Computed values

rev-vdW-DF2 run on α-cristobalite SiO2(101) with 4.9 single silanols per nm², band of the umbrella of CH3 bonded to N (mixed with the antisymmetric deformation of CH3 bonded to N; 6 modes per cell) at the reacting site after the step Zr-O-H* + Hf(NMe2)4 → Zr-O-Hf(NMe2)3* + HNMe2 (earlier: ZrCl4 binds at O-H and loses Cl as HCl, then H2O replaces the grafted group's Cl with OH, releasing HCl (three times)), 1.6 nm² cell (remark: not checked against measurements; the product may have lower forms) finished: IR intensity per cell from the dynamic dipole normal to the surface = 5.3 km/mol
DFT-PBEsol run on amorphous InGaZnO₄ with 6.9 OH/nm², band of the umbrella of CH3 bonded to Si (3 modes per cell) at the reacting site after the step O-H* + SiMe3(NMe2) → O-SiMe3* + HNMe2, 1.2 nm² surface cell (remark: not checked against measurements; one small patch, and a learned potential made the glass; the product may have lower forms) finished: IR intensity per cell from the dynamic dipole normal to the surface = 32 km/mol
DFT-PBEsol run on NH₂/NH-terminated β-Si₃N₄(0001) (6.0 NH₂ nm⁻², 6.0 NH nm⁻²), band of the symmetric N-H stretch of weakly hydrogen-bonded NH2 bonded to Si (one mode per cell) at the reacting site before the step N-HfCl(NH2)2* + NH3 → N-Hf(NH2)3* + HCl (earlier: HfCl4 binds at N-H and loses Cl as HCl, then NH3 replaces the grafted group's Cl with NH2, releasing HCl (twice)), 1.5 nm² surface cell (remark: not checked against measurements; rough, from few k-points) finished: in-plane IR intensity per cell (x + y) = 160 km/mol
r2SCAN+rVV10 run on Ru(0001) + 1/4 ML O (hcp hollows, 2×2), band of the symmetric W-F stretch of F bonded to Ru and W (one mode per cell) at the reacting site after the step WF6 → WF5* + F*, 1.0 nm² surface cell (remark: not checked against measurements; the product may have lower forms) finished: IR intensity per cell from the dynamic dipole normal to the surface = 31 km/mol
rev-vdW-DF2 run on bare Mo(110), band of the antisymmetric deformation of CH3 bonded to C (4 modes per cell) at the reacting site after the step Ru(dmbd)(CO)3 → Ru(dmbd)(CO)2* + CO* (dmbd = 2,3-dimethylbutadiene), 1.1 nm² cell (remark: not checked against measurements; the product may have lower forms) finished: IR intensity per cell from the dynamic dipole normal to the surface = 8.4 km/mol
r2SCAN+rVV10 run on aminated monoclinic HfO₂(001) with 3.8 bridging NH₂ and 3.8 bridging OH per nm², band of the symmetric N-H stretch of weakly hydrogen-bonded NH2 bonded to two Hf (2 modes per cell) at the reacting site after the step N-H* + HfCl4 → N-HfCl3* + HCl, 1.1 nm² surface cell (remark: not checked against measurements; the product may have lower forms) finished: IR intensity per cell from the dynamic dipole normal to the surface = 21 km/mol
rev-vdW-DF2 run on (2×1)-reconstructed Ge(100) surface with each dimer atom capped by a single H, band of the rock of CH3 bonded to N (the 3rd highest in wavenumber of 3 such; 6 modes per cell) at the reacting site after the step Ge-H* + Hf(NMe2)4 → Ge-Hf(NMe2)3* + HNMe2, 1.3 nm² surface cell (remark: not checked against measurements; the product may have lower forms) finished: IR intensity per cell from the dynamic dipole normal to the surface = 1.7 km/mol
rev-vdW-DF2 run on clean Si₀.₂₅Ge₀.₇₅(001)-2×1, band of the Si-C stretch of CH3 bonded to Si (mixed with the wag of SiH2 bonded to C and Si; one mode per cell) at the reacting site after the step SiH3CH3(g) → SiH2CH3* + H* (at the two atoms of one dimer (bare Si and bare Si)), 2.5 nm² surface cell (remark: not checked against measurements; the product may have lower forms) finished: IR intensity per cell from the dynamic dipole normal to the surface = 12 km/mol
DFT-PBEsol run on one-third dissociated H₂S monolayer on zinc-blende ZnS(110) (one molecule per surface Zn, fragments SH and H), band of the antisymmetric deformation of CH3 bonded to Si (6 modes per cell) at the reacting site after the step S-H* + SiMe3(NMe2) → S-SiMe3* + HNMe2, 1.2 nm² surface cell (remark: not checked against measurements; the product may have lower forms; rough, from few k-points) finished: in-plane IR intensity per cell (x + y) = 25 km/mol
rev-vdW-DF2 run on hydroxyl-terminated α-Al₂O₃(0001) (15.3 μ-OH/nm²), band of the Mo-F stretch of F bonded to Mo (mixed with the Al-O stretch of OH bonded to two Al; the lower in wavenumber of 2 such; one mode per cell) at the reacting site before the step O-H* + O-MoF5* → (O)2MoF4* + HF (earlier: MoF6 binds at O-H and loses F as HF), 1.4 nm² surface cell (remark: not checked against measurements; less sure, as it couples to atoms that were held) finished: IR intensity per cell from the dynamic dipole normal to the surface = 15 km/mol
DFT-PBEsol run on AlN(101̄0) with 1 ML OH atop surface Al and 1 ML H atop surface N (one per site), band of the symmetric C-H stretch of CH3 bonded to Si (3 modes per cell) at the reacting site after the step O-H* + SiMe3(NMe2) → O-SiMe3* + HNMe2, 0.9 nm² surface cell (remark: not checked against measurements; the product may have lower forms; rough, from few k-points) finished: in-plane IR intensity per cell (x + y) = 29 km/mol
DFT-PBEsol run on TiN(111), with a full layer of O in the places of the next N, and H on one O in three, band of the symmetric C-H stretch of CH3 bonded to Si (3 modes per cell) at the reacting site after the step O-H* + SiMe3(NMe2) → O-SiMe3* + HNMe2, 0.9 nm² cell (remark: not checked against measurements; an idealized termination; the product may have lower forms) finished: IR intensity per cell from the dynamic dipole normal to the surface = 21 km/mol